Within RPBE//r²SCAN+rVV10, the reaction BCl3(g) → BCl2* + Cl* (dissociative adsorption) at two neighbouring atoms of a step's edge (bare Si and bare Si) on otherwise hydrogen-covered silicon (001)-(2×1) surface with SB steps in the nonrebonded configuration (lateral cell area of 4.73 nm²) (remark: not checked against measurements) is found to have a ΔE<sub>ads</sub> before reaction (negative if bound) of 0.34 eV and a ΔE<sub>rxn</sub> from the separated reactants to the product of -1.33 eV.

The reaction GeCl2(g) → GeCl2* (addition to dangling bonds; the Ge atom bridges the two sites) at two bonded surface atoms (bare Ge and bare Ge) on otherwise H-passivated Si(110) surface (lateral cell area of 1.25 nm²) was studied in rev-vdW-DF2//r²SCAN+rVV10 (remark: not checked against measurements; one of the step's bonds has already formed), where its ΔE<sub>ads</sub> before reaction (negative if bound) equals -0.78 eV.

The etch step (*O)2SiF2 + Cl2(g) → (*O)SiClF2 + *OCl (Cl2 breaking the Si-O back bond; once the site has reacted with 1 HF) on amorphous SiO<sub>2</sub> terminated with free OH groups at 1.4 per nm² (1.45 nm² slab cell, reaction at the Si with starting bonds of 1.58 and 1.58 Å to F and 1.59 and 1.60 Å to O, of which the 1.59 Å one is cleaved) was studied in RPBE//r²SCAN+rVV10 (remark: not checked against measurements; one patch of a glass that a learned potential made; one site of one small amorphous model; the surface is metastable, as it has a lower form), where its energy of adsorption before reaction (negative = favourable) equals 0.17 eV, its reaction energy ΔE<sub>r</sub> (product relative to isolated reactants) equals 1.32 eV and its net energy change from non-interacting reactants to product at the preferred site among those tested equals 1.57 eV.

Within r²SCAN+rVV10, the ligand transfer F* + Al(CH3)3 → CH3* + AlF(CH3)2, which hands CH3 to a top Al atom (originally bonded to 6 F) on six-coordinate site of α-AlF<sub>3</sub>(01-12) (A = 1.92 nm² per surface cell) (remark: not checked against measurements) is found to have an adsorption energy of the reactant in the initial state, negative when bound of -1.93 eV, an overall reaction energy, separated reactants to separated products of -0.01 eV, a reaction energy before product desorption, relative to the separated reactants of -2.05 eV and an E<sub>des</sub>(product) of 2.04 eV.

The reaction SiH3(g) + H* → SiH4(g) (abstraction by a radical) at a surface C atom at a step's edge on H-terminated 4H-SiC(0001) with bilayer steps (lateral cell area of 2.62 nm²) was studied in ωB97M-V//r²SCAN+rVV10 (remark: not checked against measurements), where its ΔE<sub>ads</sub> before reaction (negative if bound) equals -0.24 eV, its reaction energy ΔE, separated reactants → separated products equals 0.48 eV, its reaction energy ΔE, separated reactants → adsorbed products (before desorption) equals 0.21 eV and its energy required to desorb the gaseous product equals 0.27 eV.

Within RPBE//r²SCAN+rVV10, the reaction N-H* + HfCp(NMe2)3 → N-Hf(C5H5)(NMe2)2* + HNMe2 (first ligand exchange) on β-Si<sub>3</sub>N<sub>4</sub>(0001) terminated with 6.0 NH<sub>2</sub> and 6.0 NH groups per nm² (lateral cell area of 1.50 nm²) (remark: not checked against measurements) is found to have a ΔE<sub>ads</sub> before reaction (negative if bound) of 0.56 eV, a reaction energy ΔE, separated reactants → separated products of 0.69 eV, an energy of reaction from isolated reactants to isolated products, at the best site identified of 0.66 eV and a reaction energy ΔE, separated reactants → adsorbed products (before desorption) of 2.45 eV.

Within HSE06-D3(BJ)//r²SCAN+rVV10, the reaction BH3(g) → BH2* + H* (dissociative adsorption) at the two atoms of one dimer (bare Ge and bare Ge) on otherwise H-covered Ge(001) with a (2×1) reconstruction (lateral cell area of 2.56 nm²) (remark: not checked against measurements) is found to have a ΔE<sub>ads</sub> before reaction (negative if bound) of -1.55 eV.